Compound & Symmetry & Functional & Result \\
\hline
La2Y2CBi2 & I4/mmm & r2SCAN+rVV10 & site moments (La) 0.10 μB; site moments (Y) 0.06 μB; site moments (C) -0.03 μB \\
orthorhombic IrCoMnNb & Pmmm, No. 47 & r²SCAN & site moments (Mn) 3.78 μB; site moments (Co) 1.71 μB; site moments (Ir) 0.39 μB \\